r2SCAN run on Fe8Co2Rh (No. 12) finished: resistivity–mean free path product along the worst axis = 13.8 ×10⁻¹⁶ Ω m², spin polarization P of the electric current = 69 %
r2SCAN run on SrLaRh2O6 (Pmn21) finished: μ_Rh = 0.27 μ_B
r²SCAN+rVV10 run on BiSbTe2 (P3m1) finished: enthalpy of formation = -0.14 eV/atom
r2SCAN run on Y2NiAg (No. 38) finished: L* = 81, CIE 1976 a* coordinate = -2, CIELAB b* (+ yellow, − blue) = 6, chroma C* = 7
r2SCAN run on Pd2Pt3Cu4 (No. 12) finished: avg. Bader charge (Pd) = -0.10 e, avg. Bader charge (Pt) = -0.40 e, avg. Bader charge (Cu) = 0.35 e
r2SCAN run on Sr3Ga4Ge4 (No. 12) finished: Ga 4s electron count per atom (filled states) = 1.3, barycentre of the filled part of the Ga 4s band referenced to the Fermi energy = -6.39 eV, Ga 4p electron count per atom (filled states) = 2.2, barycentre of the filled part of the Ga 4p band referenced to the Fermi energy = -3.49 eV, Ge 4s electron count per atom (filled states) = 1.4, barycentre of the filled part of the Ge 4s band referenced to the Fermi energy = -8.91 eV
r²SCAN+U run on In2GaNpCl6 (No. 146) finished: saturation magnetization = 0.14 T
r²SCAN+rVV10 run on LaEuI4 (No. 15) finished: electron effective mass along c = 0.39 mₑ, me*[010] = 7.7 mₑ, electron effective mass perpendicular to the bc plane = 8.1 mₑ
r2SCAN run on Sr2YMg9 (No. 166) finished: free-carrier plasma energy without interband screening = 4.18 eV, minimum unscreened plasma energy over polarizations = 4.08 eV, energy of the lowest plasmon mode = 10.11 eV, Q_LSP (−ε′/ε″) at 633 nm = 0.57, absorptance averaged over the solar spectrum in the opaque limit = 29 %, daylight transmittance of a 10 nm film = 30 %
r²SCAN+rVV10 run on C20H16Br2CuN8S2 (No. 2) finished: [110]-direction electron mass = 3.2 mₑ
r²SCAN+rVV10 run on TiTaSe (No. 129) finished: Ti 3d projected DOS at the Fermi level (states/eV per Ti atom) = 0.82, Ta 5d projected DOS at the Fermi level (states/eV per Ta atom) = 0.59, Se 4p projected DOS at the Fermi level (states/eV per Se atom) = 0.090
r2SCAN run on BaIr2GeAs (I4mm) finished: enthalpy of formation = -0.74 eV/atom